Simulation summary

transition state of the gas-phase silylation Sc(Me-amd)Cp2 + SiH4 → Sc(SiH3)Cp2 + HMe-amd, singlet path; HMe-amd: N,N'-dimethylacetamidine, Me-amd: N,N'-dimethylacetamidinate; ωB97X-D3(BJ); H-N distance (forming bond): 1.37 Å; H-N Mayer bond order (forming bond): 0.24
transition state of the gas-phase reaction MoO2(acac)2 + SiH3NHSiH3 → MoO(N(SiH3)2)(acac)2(OH), singlet path; second reactant: a molecular model of an imide bridge; surface modeled: silicon nitride; acac: acetylacetonate; ωB97X-D3(BJ); H-N distance (breaking bond): 1.31 Å; H-N Mayer bond order (breaking bond): 0.36; Mo-N distance (forming bond): 2.27 Å; Mo-N Mayer bond order (forming bond): 0.59; H-O distance (forming bond): 1.17 Å; H-O Mayer bond order (forming bond): 0.54
the product complex of the gas-phase protolysis Nb(N(CH3)2)5 + H2O2 → Nb(N(CH3)2)4(OOH) + HN(CH3)2, singlet; ωB97X-D3(BJ); H-N distance (bond that the reaction forms): 1.02 Å; H-N Mayer bond order (bond that the reaction forms): 0.95
the product complex of the gas-phase protolysis Ru(Me-amd)2(CO)2 + (CH3)2NNH2 → Ru(CH3N(CH3)NH)(Me-amd)(CO)2 + HMe-amd, singlet; HMe-amd: N,N'-dimethylacetamidine, Me-amd: N,N'-dimethylacetamidinate; ωB97X-D3(BJ); H-N distance (bond that the reaction forms): 1.06 Å; H-N Mayer bond order (bond that the reaction forms): 0.84